Calculated properties

CCSD(T)//ωB97X-D3(BJ) predicts that the gas-phase dissociation SiMe2(OiPr) → SiMe2 + OiPr (remark: not checked against measurements) has a bond dissociation energy (BDE) at 0 K of 3.87 eV.
ωB97M-V//ωB97X-D3(BJ) predicts that the gas-phase dissociation AlCl(NMe2)2 → Al(NMe2)2 + Cl (remark: not checked against measurements) has a bond dissociation energy (BDE) at 0 K of 5.37 eV.
CCSD(T)//ωB97X-D3(BJ) predicts that the gas-phase dissociation BF2Br → BF2 + Br (remark: not checked against measurements) has a bond dissociation energy (BDE) at 0 K of 4.37 eV.
B2GP-PLYP-D3(BJ)//ωB97X-D3(BJ) gives the gas-phase dissociation Rh(C5Me5)(C2H4) → Rh(C5Me5) + C2H4 (remark: not checked against measurements) a bond dissociation energy (BDE) at 0 K of 2.44 eV.
B2GP-PLYP-D3(BJ)//ωB97X-D3(BJ) gives the gas-phase dissociation AsS → As + S (remark: not checked against measurements) a bond dissociation energy (BDE) at 0 K of 3.92 eV.
ωB97M-V//ωB97X-D3(BJ) gives the gas-phase dissociation Zn(OSiMe3) → Zn + OSiMe3 (remark: not checked against measurements) a bond dissociation energy (BDE) at 0 K of 1.94 eV.
PBE0-D3(BJ)//ωB97X-D3(BJ) gives the gas-phase dissociation Si(NEtMe)(OMe)3 → Si(OMe)3 + NEtMe (remark: not checked against measurements) a bond dissociation energy (BDE) at 0 K of 4.13 eV.
r2SCAN-D4//ωB97X-D3(BJ) predicts that the gas-phase dissociation AlMe(SiMe3) → AlMe + SiMe3 (remark: not checked against measurements) has a bond dissociation energy (BDE) at 0 K of 1.56 eV.
r2SCAN-D4//ωB97X-D3(BJ) predicts that the gas-phase dissociation SiH3(NHtBu) → SiH2(NHtBu) + H (remark: not checked against measurements) has a bond dissociation energy (BDE) at 0 K of 3.61 eV.
B2GP-PLYP-D3(BJ)//ωB97X-D3(BJ) gives cleavage of the MgH–H bond in gas-phase MgH2 (remark: not checked against measurements) a bond dissociation energy (BDE) at 0 K of 2.87 eV.
r2SCAN-D4//ωB97X-D3(BJ) predicts that the gas-phase dissociation CoCl2(NCMe) → CoCl(NCMe) + Cl (NCMe: acetonitrile) (remark: not checked against measurements) has a bond dissociation energy (BDE) at 0 K of 3.43 eV.
B2GP-PLYP-D3(BJ)//ωB97X-D3(BJ) gives the gas-phase dissociation SiH(NMe2)3 → SiH(NMe2)2 + NMe2 (remark: not checked against measurements) a bond dissociation energy (BDE) at 0 K of 4.11 eV.
CCSD(T)//ωB97X-D3(BJ) gives the gas-phase dissociation MoCl2(OMe) → MoCl(OMe) + Cl (remark: not checked against measurements) a bond dissociation energy (BDE) at 0 K of 4.19 eV.
B2GP-PLYP-D3(BJ)//ωB97X-D3(BJ) gives the gas-phase dissociation SiF(NMe2)3 → SiF(NMe2)2 + NMe2 (remark: not checked against measurements) a bond dissociation energy (BDE) at 0 K of 4.32 eV.
PBE0-D3(BJ)//ωB97X-D3(BJ) gives the gas-phase dissociation Ru(acac)2 → Ru(acac) + acac (acac: acetylacetonato) (remark: not checked against measurements; a ground state's spin is unsure) a bond dissociation energy (BDE) at 0 K of 4.53 eV.
CCSD(T)//ωB97X-D3(BJ) gives cleavage of the MoBr–Br bond in gas-phase MoBr2 (remark: not checked against measurements) a bond dissociation energy (BDE) at 0 K of 3.28 eV.
r2SCAN-D4//ωB97X-D3(BJ) gives the gas-phase dissociation SiMe(OH)2 → SiMe(OH) + OH (remark: not checked against measurements) a bond dissociation energy (BDE) at 0 K of 4.11 eV.
CCSD(T)//ωB97X-D3(BJ) gives the gas-phase dissociation SnH3(SiMe3) → SnH2(SiMe3) + H (remark: not checked against measurements) a bond dissociation energy (BDE) at 0 K of 3.12 eV.
r2SCAN-D4//ωB97X-D3(BJ) predicts that the gas-phase dissociation InCl2(SMe) → InCl(SMe) + Cl (remark: not checked against measurements) has a bond dissociation energy (BDE) at 0 K of 3.71 eV.
B2GP-PLYP-D3(BJ)//ωB97X-D3(BJ) predicts that the gas-phase dissociation AlMe2(OH) → AlMe(OH) + CH3 (remark: not checked against measurements) has a bond dissociation energy (BDE) at 0 K of 3.45 eV.
ωB97M-V//ωB97X-D3(BJ) gives the gas-phase dissociation SnF4(OMe2) → SnF3(OMe2) + F (remark: not checked against measurements) a bond dissociation energy (BDE) at 0 K of 4.73 eV.
PBE0-D3(BJ)//ωB97X-D3(BJ) predicts that the gas-phase dissociation SbH2(OiPr) → SbH(OiPr) + H (remark: not checked against measurements) has a bond dissociation energy (BDE) at 0 K of 2.62 eV.
ωB97M-V//ωB97X-D3(BJ) gives the gas-phase dissociation ZrCl2(OtBu) → ZrCl2 + OtBu (remark: not checked against measurements) a bond dissociation energy (BDE) at 0 K of 5.40 eV.
B2GP-PLYP-D3(BJ)//ωB97X-D3(BJ) gives the gas-phase dissociation NiCl2(OMe2) → NiCl(OMe2) + Cl (remark: not checked against measurements) a bond dissociation energy (BDE) at 0 K of 2.83 eV.
B2GP-PLYP-D3(BJ)//ωB97X-D3(BJ) predicts that the gas-phase dissociation PtMe2(cod) → PtMe2 + cod (cod: 1,5-cyclooctadiene) (remark: not checked against measurements) has a bond dissociation energy (BDE) at 0 K of 2.69 eV.
PBE0-D3(BJ)//ωB97X-D3(BJ) predicts that the gas-phase dissociation MoCp2H → MoCpH + Cp (remark: not checked against measurements; a ground state's spin is unsure) has a bond dissociation energy (BDE) at 0 K of 4.90 eV.
B2GP-PLYP-D3(BJ)//ωB97X-D3(BJ) gives cleavage of the GeFCl2–H bond in gas-phase GeHFCl2 (remark: not checked against measurements) a bond dissociation energy (BDE) at 0 K of 3.35 eV.
r2SCAN-D4//ωB97X-D3(BJ) predicts that the gas-phase dissociation InMeF(dmp) → InMeF + dmp (dmp: 3-dimethylaminopropyl) (remark: not checked against measurements) has a bond dissociation energy (BDE) at 0 K of 3.03 eV.
CCSD(T)//ωB97X-D3(BJ) predicts that the gas-phase dissociation CF3CF2CH3 → CH3CF2CF2 + F (parent molecule: 1,1,1,2,2-pentafluoropropane) (remark: not checked against measurements) has a bond dissociation energy (BDE) at 0 K of 5.41 eV.
CCSD(T)//ωB97X-D3(BJ) gives the gas-phase dissociation BMe(OEt) → B(OEt) + CH3 (remark: not checked against measurements) a bond dissociation energy (BDE) at 0 K of 2.28 eV.
B2GP-PLYP-D3(BJ)//ωB97X-D3(BJ) predicts that cleavage of the HfH–H bond in gas-phase HfH2 (remark: not checked against measurements) has a bond dissociation energy (BDE) at 0 K of 2.81 eV.
ωB97M-V//ωB97X-D3(BJ) gives the gas-phase dissociation HfMe(NMe2)2 → Hf(NMe2)2 + CH3 (remark: not checked against measurements) a bond dissociation energy (BDE) at 0 K of 2.92 eV.